Within GGA-PBEsol, W3Te (#223) is found to have a heat of formation of 0.75 eV/atom.
Within WC, Mg2Cd2STe3 (Cm) is found to have a transverse acoustic velocity vT in polycrystalline form of 1.650 km s⁻¹ and a Debye temperature from elastic constants of 176.6 K.
Within SG4, GePtO4 (#109) is found to have a mean atomic volume of 10.1 Å3/atom.
Al4Se3S3 (Cm) (+1% uniaxial strain along [001], other dimensions held) was studied in evGW0@PBEsol, where its computed E_gap equals 2.52 eV.
V2MoCr (#225) was studied in r2SCAN meta-GGA, where its mean atomic volume equals 13.2 Å3/atom.
LaYSc2Au4Si4 (#12) was studied in r²SCAN+SOC, where its electronic density of states near the Fermi level (within about 0.4 eV) equals 0.429 states/eV per atom.
Pd7In (#139) was studied in HSE06 hybrid DFT, where its heat of formation equals -0.33 eV/atom.
Al3NP2 (P-4m2) was studied in r2SCAN meta-GGA, where its mean atomic volume equals 16.5 Å3/atom.
WGe2 (#139) (uniaxially strained by +1.5% along [100]) was studied in GGA-PBEsol, where its mean atomic volume equals 15.0 Å3/atom.
IrAl5 (#47) (biaxial ε∥ = +0.8%, (010) plane) was studied in r2SCAN meta-GGA, where its mean atomic volume equals 15.0 Å3/atom.
Within r²SCAN+SOC, ZrWSi (#69) is found to have an electronic density of states near the Fermi level (within about 0.2 eV) of 0.585 states/eV per atom.
CuPS (#62) was studied in r2SCAN meta-GGA, where its mean atomic volume equals 17.3 Å3/atom.